Simulation summary

r2SCAN+rVV10 run on W2SnSe3S2Te (Cm) finished: V/N = 23.1 Å3/atom
MS2 run on Ag1 In1 Na2 Se2 (P-6m2, hexagonal) (remark: doubtful: it includes the strain energy of another functional's geometry) finished: formation energy from the elements = -0.43 eV per atom
HSE06 run on Mn2GaSi (P4/mmm), on the lattice of Mn2AlSi (remark: doubtful: the cells may be in different spin or electronic states, so their differences needn't come from the stated change; without LO-TO splitting) finished: highest-frequency Γ mode without LO–TO splitting = 347 1/cm
LDA run on Al7 As3 P4 (R3m, rhombohedral) finished: calculated bandgap = 1.29 eV
HSE06+BSE run on hafnium tetrabromide (HfBr4) (P2/c, monoclinic) finished: exciton binding energy (lowest direct state) = 1.520 eV, lowest optically allowed excitonic transition energy = 3.569 eV, refractive index at λ = 589 nm from the Bethe–Salpeter equation = 2.146
PET-OMAD-S (machine-learned potential) run on S1 Se3 Sn5 Te1 (R3m, rhombohedral) finished: G_VRH = 23.73 GPa, VRH-averaged elastic modulus E = 61.97 GPa, c11 = 84.41 GPa, c12 = 30.41 GPa, c13 = 45.41 GPa, c33 = 67.44 GPa
rSCAN run on Ca1 Cu4 Y1 (F-43m, cubic) finished: V/N = 16.9 Å3/atom
vdW-DF3-opt2 run on Cu1 Ge1 P1 Te1 (R3m, rhombohedral) finished: formation energy from the elements = 0.02 eV per atom
DD-r2SCANH run on CsAg2F3 (Immm) finished: calculated bandgap = 4.21 eV
PET-OMat-S (machine-learned potential) run on 2H-YCuO2 (P6_3/mmc, hexagonal), uniaxial [0001] strain of +1.6% finished: ΔE vs. the undeformed cell = 2.645 meV per atom, axial stress under uniaxial loading (tensile positive) = 3.468 GPa
SCAN run on ruthenium dinitride (RuN2) (Pnnm, orthorhombic), uniaxial [001] strain of +4.5% finished: ΔE vs. the undeformed cell = 19.80 meV per atom, axial stress under uniaxial loading (tensile positive) = 15.18 GPa
PBEsol run on B3 In1 N4 (P-4m2, tetragonal) (remark: without LO-TO splitting) finished: highest-frequency Γ mode without LO–TO splitting = 1080 1/cm